Calculated properties

gas-phase dissociative ionization e⁻ + AlH2(iBu) → AlH(iBu)⁺ + H + 2 e⁻; PBE0-D3(BJ)//ωB97X-D3(BJ) (remark: not checked against measurements); 0 K thermochemical threshold energy: 9.53 eV
the gas-phase dissociative electron attachment e⁻ + WO2S → WOS⁻ + O; r²SCAN-D4//ωB97X-D3(BJ) (remark: not checked against measurements); 0 K thermochemical threshold energy: 4.36 eV
the gas-phase ion-pair formation e⁻ + PMe2(NHMe) → PMe2⁻ + NHMe⁺ (rearranged) + e⁻; CCSD(T)//ωB97X-D3(BJ) (remark: not checked against measurements); 0 K thermochemical threshold energy: 8.55 eV
gas-phase dissociative electron attachment e⁻ + TiCpH3 → TiCpH2⁻ + H; PBE0-D3(BJ)//ωB97X-D3(BJ) (remark: not checked against measurements); 0 K thermochemical threshold energy: 1.29 eV
the gas-phase dissociative electron attachment e⁻ + WF5(NHtBu) → WF5⁻ + NHtBu; B2GP-PLYP-D3(BJ)//ωB97X-D3(BJ) (remark: not checked against measurements); 0 K thermochemical threshold energy: 1.21 eV
the gas-phase dissociative ionization e⁻ + NbCl2 → NbCl + Cl⁺ + 2 e⁻; B2GP-PLYP-D3(BJ)//ωB97X-D3(BJ) (remark: not checked against measurements); 0 K thermochemical threshold energy: 18.00 eV
the gas-phase dissociative electron attachment e⁻ + MoBr2(CO) → MoBr2⁻ + CO; CCSD(T)//ωB97X-D3(BJ) (remark: not checked against measurements); 0 K thermochemical threshold energy: -1.65 eV
the gas-phase dissociative ionization e⁻ + RuF(CO)3 → Ru(CO)3 + F⁺ + 2 e⁻; ωB97M-V//ωB97X-D3(BJ) (remark: not checked against measurements); 0 K thermochemical threshold energy: 21.80 eV
ion-pair production in the gas phase (e + ZnClI → ZnCl⁺ + I⁻ + e); PBE0-D3(BJ)//ωB97X-D3(BJ) (remark: not checked against measurements); 0 K thermochemical threshold energy: 9.24 eV
gas-phase dissociative ionization e⁻ + SiMeCl3 → SiMeCl2⁺ + Cl + 2 e⁻; ωB97M-V//ωB97X-D3(BJ) (remark: not checked against measurements); 0 K thermochemical threshold energy: 12.01 eV
the gas-phase ion-pair formation e⁻ + GeMe3(acac) → GeMe2(acac)⁺ + CH3⁻ + e⁻, acac: acetylacetonato; B2GP-PLYP-D3(BJ)//ωB97X-D3(BJ) (remark: not checked against measurements); 0 K thermochemical threshold energy: 7.54 eV
appearance of Br⁺ from gaseous GeCl2Br2 under electron impact (co-products: GeCl2Br + 2 e⁻); B2GP-PLYP-D3(BJ)//ωB97X-D3(BJ) (remark: not checked against measurements); 0 K thermochemical threshold energy: 14.82 eV
gas-phase dissociative electron attachment e⁻ + GaMe2(NHtBu) → GaMe(NHtBu)⁻ + CH3; PBE0-D3(BJ)//ωB97X-D3(BJ) (remark: not checked against measurements); 0 K thermochemical threshold energy: 2.00 eV
the gas-phase ion-pair formation e⁻ + C2F5I → CF2I⁺ + CF3⁻ + e⁻, parent molecule: pentafluoroiodoethane; B2GP-PLYP-D3(BJ)//ωB97X-D3(BJ) (remark: not checked against measurements); 0 K thermochemical threshold energy: 10.16 eV
the gas-phase dissociative ionization e⁻ + GeClBr → GeCl + Br⁺ + 2 e⁻; r²SCAN-D4//ωB97X-D3(BJ) (remark: not checked against measurements); 0 K thermochemical threshold energy: 15.37 eV
dissociative attachment of a free electron to GaH(AsH3) (gas phase, products Ga(AsH3)⁻ and H); B2GP-PLYP-D3(BJ)//ωB97X-D3(BJ) (remark: not checked against measurements); 0 K thermochemical threshold energy: 2.39 eV
the gas-phase dissociative electron attachment e⁻ + PhEt → Ph + C2H5⁻, parent molecule: ethylbenzene; CCSD(T)//ωB97X-D3(BJ) (remark: not checked against measurements); 0 K thermochemical threshold energy: 4.57 eV
the gas-phase dissociative electron attachment e⁻ + SbS2 → SbS⁻ + S; ωB97M-V//ωB97X-D3(BJ) (remark: not checked against measurements); 0 K thermochemical threshold energy: 0.58 eV
dissociative attachment of a free electron to SeOCl2 (gas phase, products SeCl2⁻ and O); CCSD(T)//ωB97X-D3(BJ) (remark: not checked against measurements); 0 K thermochemical threshold energy: 1.32 eV
gas-phase dissociative ionization e⁻ + InH(NMe2) → InH⁺ + NMe2 + 2 e⁻; r²SCAN-D4//ωB97X-D3(BJ) (remark: not checked against measurements); 0 K thermochemical threshold energy: 8.97 eV
gas-phase dissociative electron attachment e⁻ + TaCl(OEt) → Ta(OEt) + Cl⁻; CCSD(T)//ωB97X-D3(BJ) (remark: not checked against measurements; a ground state's spin is unsure; spin-contaminated); 0 K thermochemical threshold energy: 1.79 eV
ion-pair production in the gas phase (e + LuF3 → LuF2⁺ + F⁻ + e); CCSD(T)//ωB97X-D3(BJ) (remark: not checked against measurements); 0 K thermochemical threshold energy: 10.07 eV
NiBr⁺ + O + 2e⁻ channel in electron ionization of gaseous NiOBr; r²SCAN-D4//ωB97X-D3(BJ) (remark: not checked against measurements; a ground state's spin is unsure); 0 K thermochemical threshold energy: 12.73 eV
electron-impact ion-pair formation from gas-phase Rh(NH2)(OAc)2 yielding Rh(OAc)2⁺ and NH2⁻; ωB97M-V//ωB97X-D3(BJ) (remark: not checked against measurements; a ground state's spin is unsure); 0 K thermochemical threshold energy: 9.73 eV
gas-phase dissociative electron attachment e⁻ + MgHEt → MgEt + H⁻; CCSD(T)//ωB97X-D3(BJ) (remark: not checked against measurements); 0 K thermochemical threshold energy: 2.23 eV
appearance of H⁺ from gaseous Ge(O)H under electron impact (co-products: GeO + 2 e⁻); ωB97M-V//ωB97X-D3(BJ) (remark: not checked against measurements); 0 K thermochemical threshold energy: 14.06 eV
gas-phase dissociative ionization e⁻ + SiCl2(SMe) → SiCl(SMe)⁺ + Cl + 2 e⁻; PBE0-D3(BJ)//ωB97X-D3(BJ) (remark: not checked against measurements); 0 K thermochemical threshold energy: 11.59 eV
the gas-phase dissociative electron attachment e⁻ + SiI(OMe) → SiI⁻ + OCH3; ωB97M-V//ωB97X-D3(BJ) (remark: not checked against measurements); 0 K thermochemical threshold energy: 3.29 eV
gas-phase dissociative ionization e⁻ + ZnCl(Me-amd) → Zn(Me-amd)⁺ + Cl + 2 e⁻, Me-amd: N,N'-dimethylacetamidinato; r²SCAN-D4//ωB97X-D3(BJ) (remark: not checked against measurements); 0 K thermochemical threshold energy: 11.28 eV
gas-phase electron-impact dissociative ionization Co(O2CH)2 + e⁻ → O2CH⁺ (rearranged) + Co(O2CH) + 2e⁻; B2GP-PLYP-D3(BJ)//ωB97X-D3(BJ) (remark: not checked against measurements; spin-contaminated; an electronic state is unsure); 0 K thermochemical threshold energy: 12.73 eV
the gas-phase dissociative electron attachment e⁻ + SnClI → SnI + Cl⁻; ωB97M-V//ωB97X-D3(BJ) (remark: not checked against measurements); 0 K thermochemical threshold energy: 0.22 eV
appearance of I⁺ from gaseous SnClI2 under electron impact (co-products: SnClI + 2 e⁻); ωB97M-V//ωB97X-D3(BJ) (remark: not checked against measurements); 0 K thermochemical threshold energy: 11.16 eV